Computed values

DFT-r2SCAN run on Bi at an Ta site in a-Ta4N, site-averaged (remark: not checked against measurements; a learned potential made the glass; other atoms move most in some hops; only 2 sites gave a value; sites were chosen for an easy hop of the host's atom) finished: barrier to hop into a neighbouring Ta vacancy = 1.14 eV